First-principles data

- Ti2NbAlC2 (space group P3m1): MACE-MPA-0 (machine-learned potential) bulk modulus B 164 GPa